Simulation summary

Q: What does r2SCAN meta-GGA give for a dilute Nb solute in BaIrP in P2₁3 (remark: it replaces P; with a chemical potential of -2.54 eV for the replaced atom)?
A: The enthalpy of dissolution of the solute from its elemental form is 1.07 eV.